DFT results

The (010) surface of Pu (Fddd) (4.1 Å film) was studied in r²SCAN, where its E_vac − E_F equals 3.27 eV. The (10-10) surface of ScAuIn (P-62m) (17.6 Å film) was studied in SOGGA, where its E_vac − E_F equals 4.37 eV. Within HISS, a (110) slab of ZrAgAl (#63) (film thickness 9.1 Å) is found to have an E_vac − E_F of 3.23 eV. Within GGA-PBEsol, a (100) slab of Y2Pt2In3 (#12) (film thickness 9.5 Å) is found to have an E_vac − E_F of 3.78 eV. A (010) slab of V3Mo2Ru (#65) (film thickness 6.4 Å) was studied in GGA-PBEsol, where its E_vac − E_F equals 4.76 eV. A (11-20) slab of HfNi2As2 (#164) (film thickness 3.9 Å) was studied in LDA, where its E_vac − E_F equals 4.93 eV. The (101) surface of HfTa4Si3 (I4/mcm) (9.0 Å film) was studied in optB88-vdW, where its E_vac − E_F equals 3.98 eV. Within HSE06, a (11-20) film of Sc4PdZnGa2 (about 9 Å thick ({110} on the underlying cubic axes), with Al for the outermost Ga) is found to have an E_vac − E_F of 3.74 eV. A (010) slab of Sc2IrCoGa4 (#38) (film thickness 10.2 Å) was studied in GGA-PBEsol, where its E_vac − E_F equals 4.41 eV. A (100) slab of CaRuCoAs2 (#119) (film thickness 4.0 Å) was studied in HSE06 (remark: doubtful), where its E_vac − E_F equals 4.23 eV. Within r²SCAN, a (001) film of BaSnBi2 (about 9 Å thick (on the ordered crystal's own axes)) is found to have an E_vac − E_F of 3.95 eV. Within r²SCAN, a (11-20) slab of CuSnSb (#156) (film thickness 6.1 Å) is found to have an E_vac − E_F of 4.50 eV. A (311) slab of L12 AuCu3 (#221) (film thickness 4.5 Å) was studied in HSE06, where its E_vac − E_F equals 4.60 eV. Within r²SCAN, a (10-10) slab of MgRh2 (#194) (film thickness 13.2 Å) is found to have an E_vac − E_F of 4.05 eV. A (100) slab of Ni4Cu3Zn (#139) (film thickness 4.0 Å) was studied in HSE06 (remark: doubtful: the cells may be in different spin or electronic states, so their differences needn't come from the stated change), where its E_vac − E_F equals 4.29 eV. Within LDA, a (11-20) slab of ordered Zr0.5Ti1.5CS (#156) (film thickness 4.8 Å) is found to have an E_vac − E_F of 3.97 eV. Within vdW-DF2, a lead atom occupying a bismuth lattice site in a sheet of MgZnBi (1/8 substitution) (remark: doubtful) is found to have an E_vac − E_F of 4.50 eV. The (010) surface of FeCoPt2 (Cm) (5.4 Å film) was studied in vdW-DF-cx, where its E_vac − E_F equals 4.67 eV. Within HSE12+SOC, a (11-20) slab of Ni2AuSn2 (#156) (film thickness 8.5 Å) is found to have an E_vac − E_F of 4.68 eV. Within PBEsol+SOC, a (100) slab of SrFeCoSi2 (#119) (film thickness 5.9 Å) is found to have an E_vac − E_F of 3.75 eV. Within r²SCAN, a (110) slab of MgRuNiGa (#216) (film thickness 4.2 Å) is found to have an E_vac − E_F of 3.82 eV. A (100) slab of IrNi5 (#12) (film thickness 15.0 Å) was studied in r²SCAN (remark: doubtful), where its E_vac − E_F equals 4.51 eV. Experimentally, HfN (Fm-3m) has a work function of 3.7 eV. Within GGA-PBEsol, a (10-10) slab of HfN (#194) (film thickness 8.1 Å) is found to have an E_vac − E_F of 3.80 eV. Experiment gives ZrB2 (P6/mmm) a work function of 3.7 eV (probably effective work function, type uncertain, thermionic emission). The (10-11) surface of AlB2-type ZrB2 (P6/mmm) (12.9 Å film) was studied in HSE06, where its E_vac − E_F equals 4.13 eV. The (001) surface of Co2Ni3Al2 (C2/m) (11.2 Å film) was studied in HSE06 (remark: doubtful: the run may have ended in a false, metastable or unconverged electronic or spin state), where its E_vac − E_F equals 4.21 eV. A (110) slab of Sc2IrCo (#225) (film thickness 8.9 Å) was studied in BEEF-vdW (remark: doubtful), where its E_vac − E_F equals 4.17 eV. A (110) slab of Sr5MgIn4 (#123) (film thickness 8.6 Å) was studied in r²SCAN, where its E_vac − E_F equals 3.19 eV. Within HSE06, the (110) surface of Mg3Y2 (P4/mmm) (7.9 Å film) is found to have an E_vac − E_F of 3.64 eV. The (10-10) surface of Ca3RhIn3Ge2 (P-62m) (6.3 Å film) was studied in r²SCAN+D3(BJ), where its E_vac − E_F equals 3.51 eV. A (110)-oriented slab of ThIrBi (approximately 7 Å thick, with Sc on the outermost Th sites) was studied in HSE06 (remark: doubtful: this k-mesh is coarse for a metal), where its E_vac − E_F equals 3.93 eV. A (110)-oriented slab of Nb2IrPd (approximately 8 Å thick, with V on the outermost Nb sites) was studied in HSE06, where its E_vac − E_F equals 4.37 eV. Within HSE12s, a (110)-oriented slab of Sn3AsTe2 (~12 Å thick, indexed on the ordered crystal's axes) (remark: doubtful: this k-mesh is coarse for a metal) is found to have an E_vac − E_F of 4.47 eV.